compound & space group & case & method & volume [Å³/atom] \\
\hline
stannite-type Cu2HgSnS4 & - & - & MACE-MPA-0 (machine-learned potential) & 22.0 \\
rhombohedral Sc2Co3Ga & R-3m & pressurized to 10 GPa & optPBE-vdW & 13.4 \\
hexagonal CuSiNS & P6_3mc & - & r2SCAN & 19.5 \\
cubic ordered Ba0.25Sr0.75O & Pm-3m & biaxial ε_∥ = +2%, (001) plane & rigid-ion Morse (force field) & 18.7 \\
Sr2PbS3 & P-3m1 & - & PBEsol & 26.4 \\
tetragonal ZrTiTa2Nb4Ge4 & I4mm & - & r²SCAN-L & 17.5 \\
monoclinic ordered SbSe0.5S1.5 & Cm & - & PET-MAD-S 1.6+D3(BJ) (machine-learned potential) & 25.5 \\
monoclinic ScPS2 & Cm & - & PBEsol & 22.4 \\
tetragonal YGaAl2N4 & P-42m & - & r2SCAN & 12.5 \\
orthorhombic CdHg2S3 & Cmc2_1 & - & MACE-MPA-0+D3(BJ) (machine-learned potential) & 25.8 \\
rhombohedral Hg3Zn4Se7 & R3 & - & PET-OMat-S (machine-learned potential) & 26.4 \\
KLi2BP2 & I4/mmm & - & PBEsol & 20.0 \\